Simulation summary

compound	space group	system	theory	remark	result
ScNi2Si2	I4/mmm	neutral Ni-on-Si antisite, 25-atom cell, from the pure elements	PET-OMat-S (machine-learned potential)	-	formation energy E_f 1.26 eV
W4As4IBr3	Pm, No. 6	-	r2SCAN	doubtful: it includes the strain energy of another functional's geometry	ΔH_f 0.06 eV per atom